Calculated properties

We ran HSE06 on a neutral Se vacancy (site 1 of 3) in ZnCr2O2Se2 (space group Cm) (28-atom cell) and found that its theoretical largest gap near E$_{F}$ is 1.282 eV, its theoretical E$_{LUMO}$ − E$_{HOMO}$ is 1.282 eV, its net spin magnetisation per cell is 26 Bohr magnetons and its maximum atom-resolved spin moment is 3.058 Bohr magnetons.
We ran GGA-PBE on Ti6Si6C11As (space group Cm) (close pair) and found that its theoretical largest gap near E$_{F}$ is 0.779 eV and its theoretical E$_{LUMO}$ − E$_{HOMO}$ is 0.073 eV.
We ran PBE0 on Ga on the Al site (site 1 of 2) in rhombohedral ScInAl$_{2}$S$_{6}$ (space group #146) (1/8 substitution) and found that its theoretical largest gap near E$_{F}$ is 3.617 eV and its theoretical E$_{LUMO}$ − E$_{HOMO}$ is 3.617 eV.
When zinc-blende hafnium carbide (space group #216) is calculated with HSE03, the theoretical largest gap near E$_{F}$ is 0.787 eV and the theoretical E$_{LUMO}$ − E$_{HOMO}$ is 0.787 eV.
We ran LDA on S on the Te site (site 3 of 5) in monoclinic ordered AsSbSe$_{0.5}$Te$_{2.5}$ (space group #8) (1/15 substitution) and found that its theoretical largest gap near E$_{F}$ is 0.429 eV and its theoretical E$_{LUMO}$ − E$_{HOMO}$ is 0.429 eV.
When NaCl-type thallium bromide is calculated with GGA-PBE, the theoretical largest gap near E$_{F}$ is 1.991 eV and the theoretical E$_{LUMO}$ − E$_{HOMO}$ is 1.991 eV. As measured, TlBr (CsCl type, Pm-3m) has a band gap of 2.68 eV (indirect).
We ran GGA-PBEsol on Cl on the Se site in a sheet of platinum diselenide (1/24 substitution) and found that its theoretical largest gap near E$_{F}$ is 1.136 eV and its theoretical E$_{LUMO}$ − E$_{HOMO}$ is 0.000 eV.
When a neutral Ge-on-Si antisite (site 2 of 8) in GeSi2 (space group Cm) (24-atom cell) is calculated with PBE0, the theoretical largest gap near E$_{F}$ is 1.800 eV and the theoretical E$_{LUMO}$ − E$_{HOMO}$ is 1.800 eV.
When the neutral Sb self-interstitial in monoclinic In$_{6}$SbAs$_{4}$P (space group #8) (calculated in a cell of 36 atoms) is calculated with r²SCAN, the theoretical largest gap near E$_{F}$ is 0.269 eV and the theoretical E$_{LUMO}$ − E$_{HOMO}$ is 0.000 eV.
When N substituting for O (site 3 of 4) in Li2ZnGeO4 (space group Pc) (12.5% N) is calculated with GGA-PBE, the theoretical largest gap near E$_{F}$ is 1.971 eV and the theoretical E$_{LUMO}$ − E$_{HOMO}$ is 0.552 eV.
When rhombohedral ordered Ge$_{0.625}$Si$_{0.375}$ (space group #160) is calculated with PW91, the theoretical largest gap near E$_{F}$ is 0.538 eV and the theoretical E$_{LUMO}$ − E$_{HOMO}$ is 0.538 eV.
We ran GGA-PBEsol on P on the As site in orthorhombic ordered AlAs$_{0.5}$Sb$_{0.5}$ (space group #31) (1/8 substitution) and found that its theoretical largest gap near E$_{F}$ is 0.691 eV and its theoretical E$_{LUMO}$ − E$_{HOMO}$ is 0.691 eV.